We ran r2SCAN+D3(BJ) on a two-dimensional structure of InSeF (C2/m) (1 layer) and found that its cleaving energy is 0.25 J/m².
When BaLaTi2O6 (P4/mmm) is calculated with PBEsol, the DOS near EF (about ±0.4 eV) is 0.267 states/eV per atom.
When the (110) face of HfPdCuIn (F-43m) (9.1 Å film) is calculated with TM, the DOS near EF (about ±0.2 eV) is 0.594 states/eV per atom.
We ran TASK on a neutral Sr self-interstitial (Sr_i) in SrLaPSe (R3m) (28-atom cell) and found that its computed largest energy gap near the Fermi level is 1.840 eV and its computed gap between the highest occupied and lowest unoccupied levels is 0.000 eV.
We ran HSE06 on the (10-10) surface of YbZnPb (P63mc) (16.3 Å film) and found that its computed energy gap is 0.00 eV.
We ran r2SCAN on the (110) face of PtGaAl4 (I4_1/amd) (8.4 Å film) and found that its average nearest-neighbor distance is 2.517 Å, its film thickness (nucleus to nucleus) is 6.664 Å and its shortest interatomic distance d_min is 2.461 Å.
We ran r2SCAN on the (110) face of La5Au (P4/mmm) (5.3 Å film) and found that its surface energy per unit area is 0.73 J/m².
When Co6PdPt3Ni6 (Fmm2) is calculated with PET-OMat-S (machine-learned potential), the E_f is -0.04 eV atom⁻¹.
We ran LDA on a neutral Ti-on-Nb antisite in TiNbRu2 (P4/mmm) (32-atom cell) and found that its DOS near EF (about ±0.4 eV) is 0.756 states/eV per atom.
We ran PBEsol+DMFT on Mo substituting for Pt in half-Heusler TiPtGe (F-43m) (1 in 8) and found that its largest paramagnetic-state d-shell local moment at long times is 0.341 μB and its maximum instantaneous local moment of a d shell is 1.757 μB.
We ran r2SCAN on substitutional Sb on the Si site (SbSi) in Ca3Co4Si4 (I-42m) (1 in 12) and found that its unit-cell edge length a is 7.131 Å, its c-axis lattice parameter is 7.137 Å, its average distance from the impurity site to the 4 nearest atoms is 2.482 Å and its relative change in mean atomic volume is 2.037 %.
When the (11-20) face of In4NP3 (P3m1) (6.0 Å film) is calculated with r2SCAN, the ionization potential is 5.40 eV.